Simulation summary

Within EAM (force field), Co8Ni (I4/mmm) (remark: without LO-TO splitting) is found to have a maximum zone-center phonon frequency (no LO-TO splitting) of 270 cm⁻¹. Within GGA-PBEsol, Mg3Cu2Zn2P4 (P-3m1) (-1.6% [11-20] uniaxial strain) is found to have a density of states N(E) averaged over approximately EF ± 0.4 eV of 0.079 states/eV per atom, a strain energy of 1.788 meV per atom and a longitudinal stress in uniaxial tension (+) or compression (−) of -2.112 GPa.